## PdCs2Se2 (#55)
r2SCAN+D3(BJ) results
enthalpy of formation: -1.05 eV atom⁻¹

## Nb5HfC4 (#12), (100) surface, 6.6 Å film
mBEEF results
remark: doubtful: it includes the strain energy of another functional's geometry
surface formation energy: 2.11 J/m2

## VMgO3 (#63), Al dopant on a Mg site, 1 in 6
GGA-PBEsol results
energy of substitution: 0.89 eV

## Ni2IrGe (#123), Cu dopant on an Ir site, 1 in 8
HISS results
density of states within about 0.4 eV of the Fermi energy: 0.363 states/eV per atom

## PtNiO2, (11-20) film, about 7 Å thick (on the ordered crystal's own axes), with Hg for the outermost Ni
GGA-PBEsol results
calculated E_gap: 0.00 eV

## Pd5La2Ge2 (#123), neutral antisite Ge on the Pd sublattice (14-fold site), 36-atom cell
TASK results
density of states within about 0.4 eV of the Fermi energy: 0.355 states/eV per atom

## Al5ZnS8 (#119)
HSE06 hybrid DFT results
density of states within about 0.4 eV of the Fermi energy: 0.152 states/eV per atom

## Ce2O2S (#164), (11-20) surface, 7.8 Å film
GGA-PBEsol results
calculated E_gap: 0.00 eV

## lead iron tantalate (#87), (100) surface, 11.2 Å film
r2SCAN meta-GGA results
remark: not the ground state
highest spin moment of any atom: 3.916 Bohr magnetons

## Nb2Fe2O7 (#12), (010) surface, 8.1 Å film
HSEsol results
highest spin moment of any atom: 3.509 Bohr magnetons

## Al2ZnW (#119), (100) surface, 9.2 Å film
DFT-LDA results
work function: 4.59 eV

## Rh4MnTi5 (#123), (101) surface, 8.7 Å film
GGA-PBEsol results
density of states within about 0.2 eV of the Fermi energy: 0.837 states/eV per atom
spin polarization near EF: 14.77 %
highest spin moment of any atom: 0.648 Bohr magnetons

## AgAl7 (R-3m), In substituting for Al (site 1 of 4), 1 in 28
vdW-DF2 results
density of states within about 0.4 eV of the Fermi energy: 0.362 states/eV per atom

## SnGa5Ti4 (#83), Hg dopant on a Ga site (next to 5 Ga, 1 Sn and 6 Ti), 1 in 15
r2SCAN meta-GGA results
a-axis lattice constant: 6.378 Å
lattice parameter c: 4.037 Å
average distance from the dopant site to its 12 nearest neighbors: 2.890 Å
volumetric strain based on volume per atom: 1.254 %

## HgMgSi2As4 (#40)
SevenNet-0 (machine-learned potential) results
enthalpy of formation: -0.11 eV atom⁻¹

## CuCeOTe (#129), (100) surface, 8.1 Å film
DFT-LDA results
net magnetic moment μ: 0.25 μ_B/atom